Simulation summary

DFT (r2SCAN) run on SrPdAgGa2 (space group I-4m2) finished: Sr 4d projected DOS at the Fermi level (states/eV per Sr atom) = 0.39, Pd 4d projected DOS at the Fermi level (states/eV per Pd atom) = 0.24, Ag 4d projected DOS at the Fermi level (states/eV per Ag atom) = 0.072, Ga 4s projected DOS at the Fermi level (states/eV per Ga atom) = 0.064, Ga 4p projected DOS at the Fermi level (states/eV per Ga atom) = 0.55